r2SCAN's bands fitted to HSE06's (with spin-orbit coupling) gives monoclinic Cu₂ZnSiTeS₃ (Cm, no. 8) an Eg of the adopted band structure in HSE06 with spin-orbit interaction of 1.84 eV.

DFT (r2SCAN) gives the (11-23) surface of Sc2WB6 (R-3m) an electron work function of 4.20 eV.

hybrid DFT (HSE06) predicts that Ag2GeTe2Se (Cmc21) has a theoretical direct gap Eg^dir of 0.71 eV.

r2SCAN+rVV10 predicts that orthorhombic Cs₂MgHgCdTe₄ (I222, no. 23) has a theoretical bandgap energy of 1.90 eV.

r2SCAN+U predicts that hexagonal Be₃Fe₂Si₆O₁₈ (P6/mcc, no. 192) has a site magnetic moment (max.) of 4.09 Bohr magnetons, a saturation magnetisation μ_0M_s of 0.00 T and a FM stabilisation energy against the most favourable competing order of -4 meV per magnetic atom.

PBEsol, with HSE06's band energies predicts that Hg2GeSe4 (I-42m) (carriers: holes) has a mobility of holes along the most favourable axis, computed using full matrix elements of 120 cm² V⁻¹ s⁻¹, an in-plane hole mobility (ab plane of a tetragonal, trigonal or hexagonal crystal) of 120 cm² V⁻¹ s⁻¹, a μp ∥ c (uniaxial crystal) of 72 cm² V⁻¹ s⁻¹, a μ(m*_DOS/m0)^(3/2) for holes of 23 cm² V⁻¹ s⁻¹, a momentum scattering time of holes of 29 fs and an absolute value of the Seebeck coefficient S at p = 10¹⁸ cm⁻³ (p-type, same model) of 350 μV K⁻¹.

r2SCAN+rVV10 gives Cd2AsBr (Pmc21) a total magnetic moment per atom of 0.00 Bohr magnetons per atom.

hybrid DFT (HSE06) predicts that rhombohedral Bi₂MgTiO₆ (R3, no. 146) has a theoretical bandgap energy of 4.16 eV.

DFT (r2SCAN) gives cubic HgGa₂O₄ (Fd3̄m, no. 227) a mean atomic volume of 11.7 Å3/atom.

DFT (r2SCAN) predicts that Al4Si (R-3m) has an RMS Fermi velocity vF,rms of 14.29 10⁵ m/s, an intraband plasma frequency for a-axis polarisation of 11.12 eV, an unscreened plasma frequency along b of 11.12 eV and a c-axis plasma frequency of 11.04 eV.

DFT (r2SCAN) predicts that HfIr2 (Fm-3m) has a mean atomic volume of 18.9 Å3/atom.

DFT (r2SCAN) gives cubic K₆NpB₄₈ (Pm3̄m, no. 221) a K0 of 143 GPa.